[DFT (PBEsol)] SnSrNa₂Cl₆ (space group No. 146), V_Na⁰ (site 1 of 2), calculated in a cell of 30 atoms: total spin moment m_s of the cell = 1 μB, largest atomic spin magnetic moment = 0.277 μB
[DFT (LDA)] wurtzite InN (space group P63mc), Ag substituting for In, 1 in 18: total spin moment m_s of the cell = 2 μB, largest atomic spin magnetic moment = 0.381 μB
[DFT (r2SCAN)] AgMgCl₃ (space group No. 148), V_Ag⁰, calculated in a cell of 40 atoms: total spin moment m_s of the cell = 1 μB, largest atomic spin magnetic moment = 0.203 μB
[DFT (r2SCAN)] thiogallate-type Al₂CdS₄, V_Cd⁰, calculated in a cell of 35 atoms: total spin moment m_s of the cell = 2 μB, largest atomic spin magnetic moment = 0.258 μB
[DFT (PBEsol)] TiZrBa₂O₆ (space group No. 99), Ta_Zr, 1/4 substitution (remark: doubtful): total spin moment m_s of the cell = 0.259 μB, largest atomic spin magnetic moment = 0.033 μB
[DFT (r2SCAN)] CaAgTaS4 (space group Cmcm), Sb substituting for Ca, 1 in 4: total spin moment m_s of the cell = 0.999 μB, largest atomic spin magnetic moment = 0.249 μB
[TM] MoWV₂Te₈ (space group No. 156), Nb_Mo, 1/4 substitution (remark: doubtful: the moment doesn't fit the electron count, so bands are partly filled on this k-mesh): total spin moment m_s of the cell = 7.248 μB, largest atomic spin magnetic moment = 0.987 μB
[DFT (PBEsol)] D03 Fe₃Ge, Pt_Ge, 1/8 substitution (remark: doubtful): total spin moment m_s of the cell = 44.1 μB
[MS-B86bl] CrCsTe₂ (space group No. 160), Te_Cr⁰, calculated in a cell of 28 atoms: total spin moment m_s of the cell = 19 μB, largest atomic spin magnetic moment = 3.331 μB
[WC] NaH₂S₂O₄ (space group No. 5), As_S (2-fold site), 1/8 substitution: total spin moment m_s of the cell = 1 μB, largest atomic spin magnetic moment = 0.727 μB
[DFT (LDA)] Zn₄HgMgTe₆ (space group No. 156), Au_Mg, 1/4 substitution (remark: doubtful): total spin moment m_s of the cell = 0.005 μB, largest atomic spin magnetic moment = 0.000 μB
[DFT (r2SCAN)] Ga₂CdO₄ (space group No. 111), V_Cd⁰, calculated in a cell of 28 atoms: total spin moment m_s of the cell = 2 μB, largest atomic spin magnetic moment = 0.444 μB